DFT-r2SCAN gives a (001) thin film of Ga3Pd2Mg2 (film thickness ~12 Å, plane indexed on the ordered lattice) a density of states within about 0.2 eV of the Fermi energy of 0.338 states/eV per atom.
HSE12+SOC predicts that a (010) film of Mg3Ga2Al (about 7 Å thick ({001} on the underlying tetragonal axes), with In for the outermost Mg) (remark: doubtful) has a density of states within about 0.2 eV of the Fermi energy of 0.347 states/eV per atom.
DFT-r2SCAN predicts that the (110) surface plane of AlPt5 (P4/mmm) (film 5.9 angstroms in thickness) has a density of states within about 0.2 eV of the Fermi energy of 1.042 states/eV per atom.
DFT-r2SCAN gives the (001) surface plane of CoVSi (Pnma) (film 6.8 angstroms in thickness) a density of states within about 0.2 eV of the Fermi energy of 1.105 states/eV per atom.
r²SCAN+rVV10 gives the (110) surface of Ti5Pd (P4/mmm) (8.2 Å film) a density of states within about 0.2 eV of the Fermi energy of 1.053 states/eV per atom.
DFT-PBEsol gives Pd2LaGeSb (P4/nmm) a density of states within about 0.2 eV of the Fermi energy of 0.403 states/eV per atom, a Hill shear modulus of 36.66 GPa, a polycrystalline Young's modulus (Hill) of 99.49 GPa, a C11 of 170.3 GPa, a C12 of 77.27 GPa and a C13 of 96.12 GPa.
vdW-DF-cx predicts that the (110) surface plane of ZnSr2Ba (P4mm) (film 8.5 angstroms in thickness) (remark: doubtful) has a density of states within about 0.2 eV of the Fermi energy of 0.976 states/eV per atom.
DFT-r2SCAN gives the (11-20) surface plane of ZnCuLa2Si2 (P-6m2) (film 6.2 angstroms in thickness) a density of states within about 0.2 eV of the Fermi energy of 0.582 states/eV per atom.
DFT-PBEsol predicts that the (11-20) surface plane of AlAuNiZr (P-3m1) (film 10.6 angstroms in thickness) has a density of states within about 0.2 eV of the Fermi energy of 0.645 states/eV per atom.
DFT (LDA) gives the (101) surface of Mg5Zn4Al4 (I4/m) (7.6 Å film) (remark: doubtful) a density of states within about 0.2 eV of the Fermi energy of 0.413 states/eV per atom.
DFT-PBEsol predicts that the (100) surface plane of Zn2Ir2B (P4/mbm) (film 11.3 angstroms in thickness) (remark: doubtful) has a density of states within about 0.2 eV of the Fermi energy of 0.424 states/eV per atom.
DFT-PBEsol gives the (10-10) surface plane of W3V4Ti2 (P-3m1) (film 11.3 angstroms in thickness) a density of states within about 0.2 eV of the Fermi energy of 1.514 states/eV per atom.